DFT results

Q: What does RPBE//r2SCAN+rVV10 give for the etch step Cl2(g) → Cl (on 1 Hf and 1 O) + Cl (on 1 Hf), with the surface's Hf-O parted (Cl2 breaking its Cl-Cl bond) on bare (-111) surface of monoclinic HfO2 (1.31 nm² slab cell) (remark: not checked against measurements; a higher saddle may lie on the way; the saddle covers only a later part of the step)?
A: The activation barrier relative to the adsorbed state is 0.55 eV and the transition-state energy vs. reactants at infinite separation is 0.56 eV.

Q: What does r2SCAN+rVV10 give for the reaction Ge-H* + Ti(OiPr)4 → Ge-Ti(OiPr)3* + iPrOH (ligand exchange on a hydrogen-ended surface) on Ge(100)-(2×1), with one H on each dimer atom (1.28 nm² cell) (remark: not checked against measurements; crowded by its periodic images; the saddle may be that of another motion)?
A: The activation barrier relative to the adsorbed state is 0.82 eV, the saddle-point energy relative to the separated reactants is 0.03 eV and the Ea,rev (from adsorbed products) is 0.42 eV.